[r²SCAN] In substitutional for Cu at the θ-CuAl2 (211) twin boundary, energetically preferred site, 0.74 nm² of boundary area per solute atom (remark: a lower, rearranged form isn't counted): r_min(In–Cu) measured from the solute = 2.46 Å, r_min(In–Al) measured from the solute = 2.73 Å, Bader partial charge of the In impurity atom = -0.72 e, Voronoi atomic volume of segregated In = 15.3 Å3